[hybrid DFT (HSE06)] MgB2C2 [Pnnm]: computed least direct gap = 2.59 eV, density = 2.53 g/cm³
[a learned potential (on structures that it relaxed and DFT didn't)] bismuth pyrotitanate (Bi2Ti2O7) [I-42d], ion: O, by: vacancy, directions: 3: migration barrier for O by vacancies in all three directions, by a learned potential = 2.12 eV
[DFT (r2SCAN)] CdMg2Sb2 [Ibca], neutral Mg monovacancy (VMg), under magnesium-rich conditions: defect formation energy = 2.33 eV
[DFT (r2SCAN)] Ga3Cu2Hf2 [Cmcm]: net moment = 0.00 μB/atom
[r²SCAN+rVV10, against HSE06's band edges] 4H-silicon carbide, B replacing C (BC): defect's acceptor level, above the valence-band top = 0.86 eV, defect's deepest level, from the nearer band edge = 0.86 eV, peak energy of the acceptor's emission = 2.07 eV, defect's classical barrier to capture = 4.86 eV
[DFT (r2SCAN)] La2Si3O9 [P6_3/m]: bulk modulus = 60 GPa
[DFT (r2SCAN)] Cu4Te2SI [I-42m]: shear modulus = 18 GPa, Young's modulus = 49 GPa
[r²SCAN+rVV10] Sr9B8O7N12 [Pm]: energy of formation = -1.79 eV/atom
[the RPA on parting layers (on PBEsol's orbitals, with r²SCAN+D4's spacing and relaxation)] AlMo3Si2ON8H3 [Cm]: exfoliation energy by the RPA = 49.1 meV/Å²
[DFT (r2SCAN)] InY3As4 [Pm-3m]: computed band gap = 0.00 eV
[hybrid DFT (HSE06)] ordered Ba0.2Ca0.8Te [R-3m]: computed least direct gap = 3.01 eV, computed band gap with spin-orbit coupling = 1.82 eV
[DFT (r2SCAN)] Cu2SrO2 [I4_1/amd]: shear modulus = 29 GPa, Young's modulus = 79 GPa
[r²SCAN+rVV10] K7AsS2(131) surface [Cmcm]: semilocal ionisation energy = 1.88 eV, semilocal electron affinity = 0.75 eV
[DFT (r2SCAN)] Re2Ta3(105) surface [I4/mmm]: work function = 4.81 eV
[r²SCAN+rVV10] MgZn3TeS3 [Cmc21]: shear modulus = 27 GPa, Young's modulus = 72 GPa
[the study of a defect (r²SCAN, against HSE06's band edges)] fergusonite yttrium niobate, O monovacancy (VO): mid-gap formation energy of an O vacancy at the oxygen-poor limit = -0.23 eV
[hybrid DFT (HSE06)] AlBa2B4O9Cl [P4_2nm]: computed least direct gap = 5.62 eV
[r²SCAN+rVV10] Ni3Y6CsSi3Cl6 [P-62m]: mean surface energy of the equilibrium shape = 0.45 J/m², share of the equilibrium shape on its main form of face = 64 %, flatness of the equilibrium shape = 3.97, elongation of the equilibrium shape = 1, sphericity of the equilibrium shape = 0.68, formation energy of a 5 nm particle = -1.568 eV per atom
[DFT (r2SCAN)] Ti3Sc5N8 [R-3m]: volume = 10.5 Å³/atom
[r²SCAN+D4] WTe2 [R3m]: net moment = 0.00 μB/atom
[BEEF-vdW, on RPBE's structures] Mo8Pd7Nb4Se8S16(0001) surface [R3m], slab: large: adsorption energy of O by BEEF-vdW = 2.54 eV, adsorption energy of OOH by BEEF-vdW = 3.79 eV, adsorption energy of O less that of OOH by BEEF-vdW = -1.25 eV
[DFT (PBEsol)] Hf5Y4N10 [R-3m]: net moment = 0.00 μB/atom
[DFT (r2SCAN)] Ga2Rh4ScLi(11-20) surface [R-3m]: surface energy = 1.71 J/m2
[DFT (r2SCAN)] Eu6TeO12(0001) surface [R-3], on: cation: adsorption energy of OH on a metal or metalloid ion = 0.48 eV